Computed values

- diamond-cubic Ge [Fd-3m], B on Ge's site next to N on Ge's site, at the measured lattice, charge 0, C3v symmetry, local vibrational mode: the 3rd highest of 3: HSE06 vibrational wavenumber in the harmonic approximation using a cell with 64 sites and a single k point 358 cm⁻¹
- α-cristobalite SiO2(101) with a single-silanol density of 4.9 nm⁻², band of the torsion of OH bonded to Si (one mode per cell) at the reacting site before the step O-Hf(C5H5)2Cl* + H2O → O-Hf(C5H5)2(OH)* + HCl (earlier: HfCp2Cl2 binds at O-H and loses Cl as HCl), slab model with a cell area of 1.6 nm²: rev-vdW-DF2 (remark: such values missed their lab check in r2SCAN+rVV10; less sure, as it couples to atoms that were held) harm. freq. 495 cm⁻¹
- Si(110) covered with hydrogen except at the reacting site, band of the twist of SiH2 bonded to Cl and Ge (one mode per cell) at the reacting site after the step SiH2Cl2(g) → SiH2Cl* + Cl* (at two bonded surface atoms (bare Si and bare Ge)), slab model with a cell area of 1.3 nm²: r2SCAN+rVV10 (remark: the product may have lower forms) harm. freq. 709 cm⁻¹, vibrational wavenumber in the harmonic approximation with hydrogen exchanged for deuterium 505 cm⁻¹
- NH2/NH-terminated β-Si3N4(10-10) (4.5 NH2 nm⁻², 4.5 NH nm⁻²), band of the rock of NH2 bonded to Si (6 modes per cell) at the reacting site before the step N-H* + HfCl4 → N-HfCl3* + HCl, slab model with a cell area of 1.3 nm²: rev-vdW-DF2 (remark: such values missed their lab check in r2SCAN+rVV10) intensity-weighted mean harmonic frequency 930 cm⁻¹
- monoclinic Ga2O3, C–N complex (C(O)–N(O)), charge +1, at a 3-fold site of O, C1 symmetry, local vibrational mode: the highest of 2, mainly a stretch of N-C: HSE06 at r2SCAN's lattice (remark: its lab check passed, but had no case like this) harm. freq. 1521 cm⁻¹
- HfO2 [Pca21], Sc–H complex (Sc(Hf)–H(i)), charge -2, C1 symmetry, local vibrational mode: the 3rd highest of 3: PBEsol at r2SCAN's lattice harm. freq. 1043 cm⁻¹
- wurtzite GaN, B–Cd complex (B(Ga)–Cd(Ga)), charge -1, C1 symmetry, local vibrational mode: the 2nd highest of 7: HSE06 at r2SCAN's lattice (remark: may lie within the host's longitudinal optical band) harm. freq. 776 cm⁻¹
- tetragonal SnO, In–N complex (In(Sn)–N(O)), charge -1, Cs symmetry, local vibrational mode: the 2nd highest of 2, mainly a stretch of Sn-N: r²SCAN (remark: its lab check passed, but had no case like this; may lie within the host's longitudinal optical band) harm. freq. 566 cm⁻¹, ν̃_harm (¹⁴N → ¹⁵N at the defect's N) 554 cm⁻¹
- zincblende ZnS(110) surface with one H2S adsorbed per surface Zn atom and 1/3 of the molecules dissociated to SH + H, band of the rock of SH2 bonded to Zn (mixed with the wag of SH2 bonded to Zn; 2 modes per cell) at the reacting site after the step S-H* + SiMe3(NMe2) → S-SiMe3* + HNMe2, slab model with a cell area of 1.2 nm²: PBEsol (remark: the product may have lower forms) intensity-weighted mean harmonic frequency 655 cm⁻¹
- MgO [Fm-3m], B–vacancy complex (B(Mg)–V(O)), charge +2, Cs symmetry, local vibrational mode: the highest of 4: RPBE at r2SCAN's lattice (remark: its lab check passed, but had no case like this) harm. freq. 1130 cm⁻¹
- cubic Y2O3 [Ia-3], Si–vacancy complex (Si(Y)–V(O)), charge -1, C1 symmetry, local vibrational mode: the highest of 2, an asymmetric O-Si-O stretch: RPBE at r2SCAN's lattice (remark: its lab check passed, but had no case like this) harm. freq. 686 cm⁻¹
- Ru(0001)-(2×2)-O (hcp hollow, 1/4 ML), band of the rock of CH3 bonded to N (mixed with the antisymmetric deformation of CH3 bonded to N; the highest in wavenumber of 3 such; 4 modes per cell) at the reacting site after the step Hf(NMe2)4 → Hf(NMe2)3* + NMe2*, slab model with a cell area of 1.0 nm²: PBEsol (remark: such values missed their lab check in r2SCAN+rVV10; the product may have lower forms) intensity-weighted mean harmonic frequency 1209 cm⁻¹
- α-quartz GeO2 [P3121], Al–N complex (Al(Ge)–N(O)), charge +1, C1 symmetry, local vibrational mode: the highest of 5 found about its light atoms, mainly a stretch of O-N: HSE06 at r2SCAN's lattice (remark: its lab check passed, but had no case like this) harm. freq. 1263 cm⁻¹
- wurtzite AlN, B–N complex (B(Al)–N(i)), charge +3, Cs symmetry, local vibrational mode: the 2nd highest of 5: RPBE at r2SCAN's lattice (remark: the structure may be metastable in r2SCAN) harm. freq. 1194 cm⁻¹
- Co(0001) (clean), band of the antisymmetric Mo-Cl stretch of Cl bonded to Co and Mo (one mode per cell) at the reacting site after the step MoCl5 → MoCl4* + Cl*, slab model with a cell area of 0.8 nm²: PBEsol (remark: such values missed their lab check in r2SCAN+rVV10; the product may have lower forms) harm. freq. 318 cm⁻¹
- zinc-blende SiGe [F-43m], P on Ge's site next to interstitial F, an ordered alloy, charge 0, C3v symmetry, local vibrational mode: the 2nd highest of 5, 2-fold degenerate: PBEsol at r2SCAN's lattice vibrational wavenumber in the harmonic approximation using a cell with 64 sites and a single k point 427 cm⁻¹